Simulation summary

| Crystal | Symmetry | experiment | Functional | Result |
|---|---|---|---|---|
| C3H9N3O3 | P-1 | - | r2SCAN+rVV10 | electrons per atom (filled shells, N 2p) 3.3; band centre from the valence band top (filled shells, N 2p) -5.73 eV |
| Tl3AsS4 | Pnma, #62 | band gap 1.8 eV | HSE06 | calculated band gap 2.2 eV |
| Cs2RbKV2O7 | C2/m | - | r²SCAN | electron mass (along b) 3.1 m_e; electron mass (normal to the bc plane) 3.5 m_e; electron mass (along c) 9.4 m_e |
| C10H6F4I2N2S | P-1, #2 | - | r2SCAN+rVV10 | mean electron mass 4.20 electron masses |